First-principles data

| formula | space group | case | functional | remark | result |
|---|---|---|---|---|---|
| gas-phase reaction MoBr4 + H2 → MoHBr3 + HBr | - | - | ωB97M-V | not checked against measurements; oxidative addition wasn't searched | single-step enthalpy of the transition state relative to separated reactants at 298 K 120.9 kJ mol⁻¹; one-step free-energy barrier at T = 298 K and p = 1 bar, measured from the isolated reactants 151 kJ mol⁻¹; one-step free-energy barrier at T = 500 K and p = 1 bar, measured from the isolated reactants 171 kJ mol⁻¹; one-step free-energy barrier at T = 700 K and p = 1 bar, measured from the isolated reactants 192 kJ mol⁻¹; entropy of the transition state relative to the separated reactants at 298 K and 1 bar, single step -100 J/(mol K) |
| Ta(CH3)3/Al3Ta(110) (Al-terminated) | - | - | rev-vdW-DF2 | - | net atoms-in-molecules (AIM) charge of the adsorbate -0.96 e; Δφ on adsorption at 1.4 nm² per adsorbate -0.21 eV; highest-frequency harmonic mode of the adsorbate 2979 1/cm |
| gaseous SiH3(NCO)⁻ | - | doublet, anion of: (isocyanato)silane | ωB97X-D3(BJ) | the ion is at best metastable | ZPVE 0.972 eV; harmonic wavenumber of the highest-frequency mode 2157 1/cm |
| amorphous SiN:H containing 20 at.% hydrogen (modeled as Si44N62H26) | - | reaction Si-H + H2 → Si-H + H2 of one molecule with one Si-H bond, at one 1.47 Å Si–H bond selected for a low product energy, attacked Si coordinated by 1 H and 3 N, leaving H by 1 Si | r²SCAN+rVV10 | the glass is a bond-switching model; other bonds change too | zero-point correction to ETS, with the free gas and the empty glass as reference 0.10 eV |
| 3C-carborundum | F-43m | C monovacancy paired with N incorporated on the C sublattice (V_C–N_C), at the global minimum of its migration energy profile | r2SCAN meta-GGA | a rival form or path lies close; the pair may not be bound; not checked against measurements | ΔV_rel (q = +2, EF = EV) -3.6 Å^3; relaxation volume in charge state +2 with the Fermi level at the conduction band minimum -4.5 Å^3 |
| OH-terminated α-cristobalite SiO2(101) bearing 4.9 single Si–OH groups per square nanometer | - | O atom (in a molecule with no bond to the surface; bonded to H and P; donating an H bond to O; one of 2 alike) of intact adsorbed BuPO3H2, areal coverage of 0.61 per square nanometer | r²SCAN ΔSCF on r²SCAN+rVV10 geometries | not checked against measurements | core-level O 1s binding-energy shift (relative to O bonded to H and P in gaseous BuPO3H2) -0.82 eV; initial-state part of the O 1s shift (relative to O bonded to H and P in gaseous BuPO3H2) 0.13 eV; final-state (screening) part of the O 1s shift (relative to O bonded to H and P in gaseous BuPO3H2) -0.95 eV |
| Si-terminated TaSi2(10-12) slab with Mg substituted at one Si site 0.4 Å below the surface | - | - | RPBE on rescaled rev-vdW-DF2 geometries | the same calculation in rev-vdW-DF2 missed its lab check on pure metals | substitution energy E_sub (Mg on the Si site, elemental solid reference states) 0.52 eV; segregation energy relative to the equivalent site 4.2 Å below the surface (negative if this site is favored) -1.05 eV |
| amorphous HfO2 with 6.7 OH per nm² | - | reaction O-H* + Ru(EtCp)2 → O-Ru(EtCp)* + EtCpH (Ru(EtCp)2 = bis(ethylcyclopentadienyl)ruthenium) at a full inhibitor layer of acetic acid (bound by AcOH + OH* → C2H3O2* + H2O; 6.7 per nm²), less one molecule per cell,, 1.19 nm² cell, gas at 10 Pa | transition-state theory on HSE06-D3(BJ)//r²SCAN+rVV10 | not checked against measurements; a surface atom is drawn up, over an unknown barrier; an unconfirmed saddle; one patch of a glass that a learned potential made; other bonds change too; with estimated vibrations | log10 of the site-normalized net reaction rate in s⁻¹ at 150 °C, with competing channels neglected -28.6; log10 of the site-normalized net reaction rate in s⁻¹ at 250 °C, with competing channels neglected -23.4; log10 of the site-normalized net reaction rate in s⁻¹ at 350 °C, with competing channels neglected -20.0 |
| [SnF(OH)(H2O)2] in aqueous solution | - | sawhorse structure, 2S + 1 = 1 | B3LYP-D4/C-PCM with 12 explicit outer waters | - | mean Sn–F bond distance 2.122 Å; average Sn–O distance to the hydroxo ligands 2.118 Å; average Sn–Ow bond distance 2.535 Å; number of H-bonds donated by the solute to the outer waters 5; number of solute–outer water hydrogen bonds with the solute as acceptor 5 |
| amorphous mixed oxide of indium, gallium and zinc in the atomic proportions 10:1:1 | - | Ga atom (bonded to 4 O; 3.67 Å from the defect) at an O vacancy holding one H (charge +1; as H on metal; the missing O was bonded to 3 In; nearest metals In at 1.8 Å, In at 2.2 Å, In at 2.3 Å, In at 3.2 Å and In at 3.6 Å) | r2SCAN meta-GGA | not checked against measurements; a learned potential made the glass; without the cell's charged background, about 0.2 eV higher per unit of positive charge; with the core hole its sign may differ | Ga 1s XPS binding energy shift (initial-state approximation) referenced to the mean of all Ga sites in the defect-free film 0.39 eV; change in the atom's initial-state Ga 1s binding energy on introducing the defect 0.08 eV |
| H2O on clean tetragonal SrTiO3(001) with an outermost TiO2 layer | - | 0.83 intact molecules per nm² | HSE06-D3//r²SCAN+rVV10 | the real surface's reconstruction is left out | E_ads (negative for stable adsorption) -1.00 eV |
| clean GaN(10-10) slab | - | Cl atom (in BCl2; bonded to B; one of 2 alike) of reacted BCl3 (split into BCl2 (on N) and Cl (on Ga)), areal coverage of 1.01 per square nanometer | r²SCAN+rVV10 | other products may be lower | interatomic distance between bonded Cl and B atoms 1.79 Å; vertical offset Δz from the highest non-H atom of the pre-adsorption surface 2.4 Å |
| TiN (100), bare | - | tricarbonyl(trimethylenemethane)ruthenium adsorbed on a full inhibitor layer of CF3COOH (bound by CF3COOH → C2O2F3* + ½ H2; 5.6 per nm²), surface cell area 1.78 nm² | rev-vdW-DF2//r²SCAN+rVV10 | not checked against measurements; its electronic state is in doubt | molecular adsorption energy, E(surface + molecule) − E(surface) − E(molecule) -0.21 eV |
| Rh3Sn surface alloy on Rh(111), confined to the top layer | - | - | RPBE | the added element's arrangement is assumed | work function φ 4.59 eV |
| uncovered (111) face of CoSi2 with a terminal silicon–cobalt–silicon trilayer | - | surface Si atom (bonded to 3 Co and 3 Si, and to O and C of the adsorbate; 0.2 Å below the adsorbate-free surface's top heavy atom) beside reacted Co2(CO)8 (split into 2 × C4CoO4 (on Co and Si)), areal coverage of 0.91 per square nanometer | r²SCAN on r²SCAN+rVV10 geometries | other products may be lower | ground-state Bader charge of Si 1.14 e; Si Bader charge (core-hole state, incl. hole charge) 0.25 e |
| cubic indium monophosphide | F-43m | vacancy on In's site, -3 charge state, 1 × 10²⁰ defects per cm³, excluding phonon scattering by free carriers | PBEsol (partly with r²SCAN force constants) + T-matrix and Boltzmann transport | the same calculation in r2SCAN missed its lab check on dopants that give free carriers; the defect's scattering is probably a little low; the change in the bonds probably reaches beyond the atoms calculated; from a small supercell, whose images affect the defect strongly; a lower structure may have been missed; this charge state may not be the stable one | kL (T = 200 K) 15.9 W m-1 K-1; kL (T = 400 K) 9.96 W m-1 K-1; kL (T = 600 K) 7.39 W m-1 K-1 |
| AlSb | F-43m | Be on Al's site, charge -1, no free-carrier scattering, 1e20 defects/cm³ | r²SCAN + T-matrix and Boltzmann transport | this method missed its lab check on dopants that give free carriers; the defect's scattering is probably a little low | kL (T = 200 K) 69.7 W m-1 K-1; kL (T = 400 K) 34.8 W m-1 K-1; kL (T = 600 K) 22.2 W m-1 K-1 |
| the reaction RuO4* → RuO3* + O* on Ru(10-15) precovered with 8.9 O per nm² | - | 1.35 nm² cell | harmonic transition-state theory on rev-vdW-DF2 | this method missed its lab check on clean surfaces' barriers; the layer rearranges into a higher form than its reference, and a lower one may exist; the barrier may be too high, as the path starts above the reactants' lowest state; the search may have missed a lower arrangement of the layer; the saddle is mainly another motion than the bond's breaking; may be too fast, as any rise to the separated fragments isn't counted | log10 k_fwd (s⁻¹) at 200 °C 6.5; log10 k_fwd (s⁻¹) at 300 °C 7.7; log10 k_fwd (s⁻¹) at 400 °C 8.5 |
| gaseous tetramethylethylenediamine (tmeda) | - | C atom (bonded to 2 H, N and C; one of 2 alike), molecule in isolation | HSE06 ΔSCF on r²SCAN+rVV10 geometries | - | vacuum-referenced C 1s core-level binding energy calibrated against one experimental peak 291.01 eV; C 1s chemical shift referenced to the carbon atom bonded to 4 H in the free CH4 molecule 0.17 eV |
| formation of cyclo[C(CH2CH3)CH2CH2CH2CH2]* and H* from cyclo[CH(CH2CH3)CH2CH2CH2CH2]* on the Si termination of IrSi(011) (lattice constants b < a < c) | - | - | harmonic transition-state theory on RPBE//rev-vdW-DF2 | the reactant is unbound in this method, so this means little | log10 k_fwd (s⁻¹) at 200 °C -3.0; log10 k_fwd (s⁻¹) at 300 °C -0.4; log10 k_fwd (s⁻¹) at 400 °C 1.5 |
| H transfer from adsorbed CH3C(O)CHC(CH2)O to the Ni/Si-terminated NiSi(010) surface (unit cell with b < a < c) to give CH2C(O)CHC(CH2)O* and H* | - | - | harmonic transition-state theory on r²SCAN+rVV10//rev-vdW-DF2 | the same calculation in rev-vdW-DF2 missed its lab check on barriers | log10 k_fwd (s⁻¹) at 200 °C 4.3; log10 k_fwd (s⁻¹) at 300 °C 5.7; log10 k_fwd (s⁻¹) at 400 °C 6.8; common logarithm of the rate constant of the back reaction in s⁻¹ per site, at 300 °C and unit coverages 4.8 |
| Al at the bcc Mo Σ5 (210)[001] symmetric tilt GB | - | solute replacing Mo at 0.5 Å from the GB plane, coverage of 1 atom per 0.89 nm² | r2SCAN meta-GGA | this method missed its lab check | ΔE_seg (bulk Mo substitutional reference, negative = exothermic segregation) -0.26 eV |
| gas-phase dissociative ionization e⁻ + SiMe(SH) → SiMe + SH⁺ + 2 e⁻ | - | - | B2GP-PLYP-D3(BJ)//ωB97X-D3(BJ) | not checked against measurements | reaction threshold energy from thermochemistry at 0 K 14.04 eV |
| cubic V3Zn2N | P4132 | structure optimized with r2SCAN | HSE06 + Boltzmann transport with a constant mean free path | the same calculation in r2SCAN missed its lab check; this method found a gap on its coarse mesh, which may be false | 295 K ordinary Hall coeff. (low field, − for electrons, + for holes) -32.9 ×10⁻¹⁰ m³/C |